Calculated properties

| formula | symmetry | functional | shear sound speed (polycrystalline) [km/s] | θD from elastic constants [K] |
|---|---|---|---|---|
| Ag2Pd2Ni | P2/m, no. 10 | SevenNet-0 (machine-learned potential) | 1.770 | 238.5 |
| MgInAlSe2S2 | C2, no. 5 | PET-OMAD-S (machine-learned potential) | 2.111 | 239.7 |
| Mg3ZrTi2N6 | C2/m | PET-OMAD-S (machine-learned potential) | 5.488 | 831.4 |
| Ti3MoN2 | Imm2, no. 44 | DFT-PBEsol | 3.815 | 552.1 |